## tetragonal Nb6PtV in I4/mmm
GGA-PBEsol results
remark: without LO-TO splitting
top zone-centre optical mode: 253 cm-1

## monoclinic Al3In2P5 in C2, (100) surface, 4.4-Å-thick slab
PBEsol+D3(BJ) results
ionisation energy: 4.66 eV

## trigonal AsCd6S2Se5Zn2 in P3m1, dopants on mutually distant sites
r²SCAN results
remark: doubtful
defect–defect interaction energy (negative if attractive): 0.043 eV

## tetragonal NbTa4W5 in P4/mmm, Hf substitutional on Nb (Hf_Nb), on 1 of 4 sublattice sites
r2SCAN+SOC results
DOS within ~0.4 eV of EF: 0.788 states/eV per atom

## tetragonal Ba3SiO5 (tribarium silicate) in I4/mcm, Ca substitutional on Ba (Ca_Ba) (10-fold site), on 1 of 12 sublattice sites
DD-r2SCANH results
calculated maximum bandgap in the neighbourhood of the Fermi energy: 6.548 eV
calculated HOMO-LUMO energy gap ΔEHL: 6.548 eV

## orthorhombic CsMgRbSn in Amm2, Sb substitutional on Sn (Sb_Sn) (site 1 of 2), on 1 of 8 sublattice sites
r²SCAN results
remark: doubtful
substitutional energy: -0.84 eV

## triclinic AlS5Te3Zn7 in P1, intermediate pair
GGA-PBEsol results
remark: doubtful: the reference from which the result counts may be unsound
defect–defect interaction energy (negative if attractive): 0.018 eV

## Fr2PoCl4Br2 in I4/mmm
GGA-PBEsol results
formation energy from the elements: -1.37 eV atom⁻¹

## cubic CoFeGaSi in F-43m, neutral Ga-on-Fe antisite defect (Ga_Fe), 32-atom supercell, referenced to the pure elements
GGA-PBEsol results
formation energy E_f: 2.82 eV

## monoclinic Cu2MnRb2Te4 in C2/m, (110) surface, 7.6-Å-thick slab
r²SCAN results
average nearest-neighbor distance: 2.757 Å
film thickness (nucleus to nucleus): 8.157 Å
separation of the closest pair of atoms: 2.413 Å

## rhombohedral AuBa2Cu in R3m, (11-20) surface, 11.4-Å-thick slab
GGA-PBEsol results
E_vac − EF: 2.64 eV

## stannite Ag2SnTe4Zn
GGA-PBEsol results
calculated HOMO-LUMO energy gap ΔEHL: 0.000 eV

## triclinic AsCsNi in P-1
PET-OMat-S (machine-learned potential) results
volume per atom: 31.0 Å³/atom

## monoclinic Co2Ni5PdPt in Cm
EAM (force field) results
G_VRH: 63.76 GPa
isotropic Young's modulus in the Voigt–Reuss–Hill (VRH) scheme: 171.8 GPa
maximum zone-centre phonon frequency ω_max of the modelled cell: 276.1 cm-1
formation energy referenced to the C2/m phases of Co2Pt2Ni5 and Co2Pd2Ni5: 7.565 meV atom⁻¹
νH: 0.347
longitudinal acoustic velocity (polycrystalline average): 4.920 km/s

## Zr4GaSnC2 in P-6m2, neutral Sn-on-Ga antisite, 32-atom cell, from the pure elements
GGA-PBEsol results
formation energy E_f: -0.46 eV

## monoclinic Cd2MgSSe2 in Cm
HISS results
calculated maximum bandgap in the neighbourhood of the Fermi energy: 2.620 eV
calculated HOMO-LUMO energy gap ΔEHL: 2.620 eV

## orthorhombic Ca2Ni3Si4Zn in C222, Fe substitutional on Ni (Fe_Ni) (4-fold site), on 1 of 9 sublattice sites
MACE-MPA-0 (machine-learned potential) results
substitutional energy: 0.66 eV

## hexagonal AuScSn in P63mc, (10-10) surface, 11.8-Å-thick slab
r2SCAN+D3(BJ)-ATM results
surface energy σ: 1.60 J/m2

## tetragonal Ba2I2MgS2 in I4/mmm, (100) surface, 7.4-Å-thick slab
HSE results
surface energy σ: 0.44 J/m2

## trigonal MgO6Sc2Sn in P-3m1, (10-10) surface, 11.6-Å-thick slab
r²SCAN results
ionisation energy: 5.33 eV

## monoclinic LiSSb in P21/m, Se substitutional on S (Se_S), on 1 of 8 sublattice sites
HSE results
calculated HOMO-LUMO energy gap ΔEHL: 0.023 eV

## GeSi3 in Pmmn, (001) surface, 21.9 Å film, hydrogen-capped
EV93 results
calculated lowest direct bandgap: 1.108 eV

## monoclinic Br6K2Ru in C2/m, (110) surface, 11.7-Å-thick slab
BLYP results
remark: doubtful: it includes the strain energy of another functional's geometry
surface energy σ: 0.02 J/m2

## La4PSeS2 in I-4m2
HSE12s results
volume per atom: 26.5 Å³/atom